Simulation summary

Al2SiO5/GaN(0001) interface with a nearby oxygen vacancy, d = 3.3 Å into a-Al2SiO5 from interface 2 (GaN N face (000-1) / Al2SiO5), site bonded to 1×Al + 1×Si by r²SCAN (remark: one site in one model; shallow levels aren't counted; a nearby site is lower; a lower state of another sort isn't counted; includes a wider rearrangement of the stack; a lower structure may be missing) → stable defect charge at EF − EV = 0, with EV that of GaN 2 e, lowest-energy charge state with the Fermi level at the GaN CBM 0.00 e
interstitial H at the interfaces of Si3N4 on both polar surfaces of GaN, in a-Si3N4, 5.0 Å from interface 1 with the Ga face (0001) of GaN, relaxed with 1 N bond(s) at charge +1 and 1 Si bond(s) at charge -1 by HISS (remark: one site in one model; shallow levels aren't counted; its depth differs with its charge) → stable defect charge at EF − EV = 0, with EV that of GaN 1 e, lowest-energy charge state with the Fermi level at the GaN CBM -1 e
N_O near the interface of the SiO2-capped polar faces of GaN, interface 1 between GaN (Ga face, (0001)) and amorphous SiO2, 2.3 Å into the SiO2, 2 Si nearest neighbours by TASK (remark: one site in one model; shallow levels aren't counted) → stable defect charge at EF − EV = 0, with EV that of GaN 0.00 e, lowest-energy charge state with the Fermi level at the GaN CBM -1 e
nitrogen dangling bond with three Ga neighbours plus an added F atom, near the interface of an Al2O3 on GaN(0001) stack, 1.2 Å into the GaN from its (000-1) nitrogen-face interface with Al2O3 (interface 2) by TASK (remark: one site in one model; shallow levels aren't counted; a lower structure may be missing; the passivant doesn't stay bonded at the defect; the defect moves or rebonds away from this site; its depth differs with its charge) → stable defect charge at EF − EV = 0, with EV that of GaN 0.00 e, lowest-energy charge state with the Fermi level at the GaN CBM -2 e